compound  case  method  remark  initial-state O 1s binding-energy shift (relative to its element's mean in the defect-free film) [eV]  initial-state O 1s binding-energy shift (relative to the same atom without the defect) [eV]
amorphous 2:3:1 indium-gallium-zinc oxide  O atom (bonded to 1 In and 2 Ga; 3.12 Å from the defect) at interstitial H (charge +1; as a hydroxyl; nearest metals Ga at 2.4 Å, Ga at 2.7 Å, Ga at 2.7 Å, Ga at 3.4 Å and In at 3.5 Å)  r2SCAN  not checked against measurements; a learned potential made the glass; without the cell's charged background, about 0.2 eV higher per unit of positive charge; with the core hole its sign may differ  -0.62  -0.01
amorphous 4:1:1 indium-gallium-zinc oxide  O atom (bonded to 4 In; 2.95 Å from the defect) at an O vacancy (charge 0; the missing O was bonded to 3 In; nearest metals In at 1.7 Å, In at 2.1 Å, In at 2.5 Å, In at 3.1 Å and In at 3.1 Å)  r2SCAN  not checked against measurements; a learned potential made the glass; it may ionize in a larger cell; with the core hole its sign may differ  0.29  0.15
amorphous InGaZnO₄ with a low mass density of 5.24 g cm⁻³  O atom (bonded to 1 In, 2 Ga and 1 Zn; to 1 In, 1 Ga and 1 Zn without the defect; 3.36 Å from the defect) at an O vacancy with one H 3.1 Å away (charge -1; as H on metal; the missing O was bonded to 1 In, 2 Ga and 1 Zn; the metals nearest to the vacant site are Zn at 1.6 Å, In at 2.0 Å, Ga at 2.3 Å, In at 3.2 Å and Ga at 3.4 Å)  r2SCAN  not checked against measurements; a learned potential made the glass; it may ionize in a larger cell; metals trap two of the electrons, and in HSE06 such forms are almost never as stable as charge +1; without the cell's charged background, about 0.2 eV higher per unit of positive charge; with the core hole its sign may differ  -0.07  0.61
amorphous GaZnO_x (Ga/Zn = 1/5)  O atom (bonded to 4 Zn; 3.07 Å from the defect) at an O vacancy holding two H (charge 0; as two H on metals; the missing O was bonded to 4 Zn; nearest metals Zn at 1.6 Å, Zn at 2.1 Å, Zn at 2.1 Å, Zn at 2.7 Å and Zn at 3.5 Å)  r2SCAN  not checked against measurements; a learned potential made the glass; includes a lasting rearrangement of the glass; with the core hole its sign may differ  0.23  0.31
amorphous 1:4:1 indium-gallium-zinc oxide  O atom (bonded to 2 In and 2 Ga; 3.86 Å from the defect) at interstitial H (charge -1; as H on metal; nearest metals In at 1.8 Å, Ga at 2.2 Å, Ga at 2.5 Å, Ga at 2.7 Å and In at 2.8 Å)  r2SCAN  not checked against measurements; a learned potential made the glass; usually not the lowest form at this charge; includes a lasting rearrangement of the glass; without the cell's charged background, about 0.2 eV higher per unit of positive charge; with the core hole its sign may differ  -0.40  -0.47
amorphous GaZnO_x (Ga/Zn = 1/2)  O atom (bonded to 4 Zn; 2.79 Å from the defect) at an O vacancy (charge +2; the missing O was bonded to 1 Ga and 3 Zn; nearest metals Ga at 2.1 Å, Zn at 2.3 Å, Zn at 2.4 Å, Zn at 2.5 Å and Zn at 3.2 Å)  r2SCAN  not checked against measurements; a learned potential made the glass; without the cell's charged background, about 0.2 eV higher per unit of positive charge; with the core hole its sign may differ  -0.02  0.41
amorphous InGaO_x (In/Ga = 2/1)  O atom (bonded to 3 In and 1 Ga; to 2 In and 1 Ga without the defect; 3.42 Å from the defect) at an O vacancy holding one H (charge -1; as H on metal; the missing O was bonded to 3 In and 1 Ga; nearest metals In at 1.9 Å, Ga at 2.1 Å, In at 2.1 Å, In at 2.6 Å and In at 3.3 Å)  r2SCAN  not checked against measurements; a learned potential made the glass; the structure isn't a minimum in HSE06; it may ionize in a larger cell; metals trap two of the electrons, and in HSE06 such forms are almost never as stable as charge +1; without the cell's charged background, about 0.2 eV higher per unit of positive charge; with the core hole its sign may differ  -0.25  0.12
amorphous InGaO_x (In/Ga = 1/2)  O atom (bonded to 1 In and 3 Ga; to 1 In and 2 Ga without the defect; 2.74 Å from the defect) at an O vacancy (charge +2; the missing O was bonded to 3 Ga; nearest metals Ga at 1.9 Å, Ga at 2.2 Å, Ga at 2.6 Å, In at 2.8 Å and Ga at 3.1 Å)  r2SCAN  not checked against measurements; a learned potential made the glass; includes a lasting rearrangement of the glass; without the cell's charged background, about 0.2 eV higher per unit of positive charge; with the core hole its sign may differ  0.17  0.22
amorphous In-Zn oxide (In:Zn = 1:1)  O atom (bonded to 1 In and 2 Zn; 3.52 Å from the defect) at an O vacancy (charge 0; the missing O was bonded to 1 In and 2 Zn; nearest metals In at 1.2 Å, Zn at 1.8 Å, Zn at 1.8 Å, In at 3.4 Å and Zn at 3.5 Å)  r2SCAN  not checked against measurements; a learned potential made the glass; with the core hole its sign may differ  -0.25  -0.04
amorphous 3:2:1 indium-gallium-zinc oxide  O atom (bonded to 3 Ga; 3.60 Å from the defect) at interstitial H (charge -1; as a hydroxyl; nearest metals Ga at 2.6 Å, Ga at 2.6 Å, In at 2.6 Å, Ga at 2.6 Å and In at 2.7 Å)  r2SCAN  not checked against measurements; a learned potential made the glass; it may ionize in a larger cell; metals trap two of the electrons, and in HSE06 such forms are almost never as stable as charge +1; without the cell's charged background, about 0.2 eV higher per unit of positive charge; with the core hole its sign may differ  0.70  0.02
amorphous InGaO_x (In/Ga = 1/1)  O atom (bonded to 2 In and 1 Ga; 1.79 Å from the defect) at interstitial H (charge +1; as a hydroxyl; nearest metals Ga at 2.4 Å, Ga at 2.4 Å, In at 2.8 Å, In at 2.9 Å and Ga at 3.0 Å)  r2SCAN  not checked against measurements; a learned potential made the glass; includes a lasting rearrangement of the glass; without the cell's charged background, about 0.2 eV higher per unit of positive charge; with the core hole its sign may differ  0.00  0.50
amorphous Ga-Zn oxide (Ga:Zn = 5:1)  O atom (bonded to 2 Ga and 1 Zn; 3.00 Å from the defect) at interstitial H (charge +1; as a hydroxyl; nearest metals Ga at 2.3 Å, Zn at 2.3 Å, Ga at 2.6 Å, Ga at 2.7 Å and Ga at 2.8 Å)  r2SCAN  not checked against measurements; a learned potential made the glass; includes a lasting rearrangement of the glass; without the cell's charged background, about 0.2 eV higher per unit of positive charge; with the core hole its sign may differ  -0.15  0.30